First-principles data

BiAuCl6(1-11) [P-1], outermost layer Cl, subsurface a half-occupied layer of Au and 3 Cl | r²SCAN+rVV10 | E_surf: 0.28 J m⁻²
Bi2ZnF12 [P-1], (001) surface, ending in F over F and F | r²SCAN+rVV10 | E_surf: 0.17 J m⁻²
Pd4Si(001) [Cmmm], outermost layer a half-occupied layer of Pd, subsurface Pd2Si | DFT (r2SCAN) | E_surf: 1.65 J m⁻²
Ba4Mn3ScO12(0001) [R-3m], outermost layer a half-occupied layer of Sc, subsurface 3 O | DFT (r2SCAN) | E_surf: 1.33 J m⁻²
BaPt2O6(10-12) [P-31m], outermost layer O, subsurface Pt | DFT (r2SCAN) | E_surf: 0.88 J m⁻²
MgRh4 [I4/m], (101) surface, ending in half a plane of Mg over Rh | DFT (r2SCAN) | E_surf: 2.20 J m⁻²
rock-salt GaN(100) [Fm-3m], outermost layer GaN, subsurface GaN | DFT (r2SCAN) | E_surf: 1.10 J m⁻²
Cr2C(110) [Pnnm], outermost layer Cr, subsurface Cr and 2 C | DFT (r2SCAN) | E_surf: 2.35 J m⁻²
Sn(SCN)F(011) [Pnma], outermost layer Sn, subsurface NF | r²SCAN+rVV10 | E_surf: 0.21 J m⁻²
Bi2GeO5(310) [Cmc21], outermost layer O, subsurface O | DFT (r2SCAN) | E_surf: 0.68 J m⁻²
BaMg2Si2O7(11-2) [C2/c], outermost layer Ba (out of BaO), subsurface Ba, O (out of BaO) and 4 O | DFT (r2SCAN) | E_surf: 1.01 J m⁻²
Ba8SrMg2(40-3) [C2/m], outermost layer Ba2Mg, subsurface 2 Ba | DFT (r2SCAN) | E_surf: 0.33 J m⁻²